clean Pt(111), one impact of a neutral 6.8 eV Xe atom, polar angle of incidence 45°, impact parameters of 1.31 Å and 1.61 Å with respect to two first-layer Pt atoms, surface temperature 0 K, evaluated when the force on the projectile peaks; r2SCAN (remark: not checked against measurements; one trajectory, not a mean); potential energy (relative to the slab at rest and the projectile far away) 2.62 eV